Calculations on the (211) surface of SrHg3Ti4O12 [Im-3] with DFT (r2SCAN) yield a surface energy of 1.15 J/m². With DFT (r2SCAN), we obtain for a (100)-oriented surface of tetragonal V2Mn5Co2Al3 [I-4m2] a surface energy of 2.04 J/m². Calculations on a (11-21)-oriented surface of hexagonal BaPt3Ge2 [P6/mmm] with DFT (r2SCAN) (remark: perhaps lowered by a distortion) yield a surface energy of 0.51 J/m². Calculations on the (221) surface of Ac2InGe2 [P4/mbm] with DFT (PBEsol) yield a surface energy of 0.91 J/m². With r2SCAN+rVV10, we obtain for a (01-12)-oriented surface of rhombohedral NaSnBr3 [R3c] a surface energy of 0.16 J/m². With r2SCAN+rVV10, we obtain for the (01-15) surface of Li2Sn2Te3 [R-3m] a surface energy of 0.31 J/m². With r2SCAN+rVV10, we obtain for the (001) surface of LiBaAgSiTe4 [I-4] a surface energy of 0.45 J/m². Calculations on a (111)-oriented surface of orthorhombic GaO [Pbca] with DFT (r2SCAN) yield a surface energy of 1.16 J/m². Calculations on a (311)-oriented surface of gamma-MgAgSb with DFT (r2SCAN) yield a surface energy of 0.75 J/m². With DFT (r2SCAN), we obtain for the (10-14) surface of SnSb4As3 [R3m] a surface energy of 0.23 J/m². Calculations on a (001)-oriented surface of monoclinic Tl3InSb2Te2Se4 [P2/m] with DFT (r2SCAN) yield a surface energy of 0.14 J/m². Calculations on a (11-20)-oriented surface of hexagonal SiC [P63] with DFT (r2SCAN) yield a surface energy of 2.64 J/m². In the lab, SiC (hexagonal, P63mc) shows a mean surface energy of 3 J/m².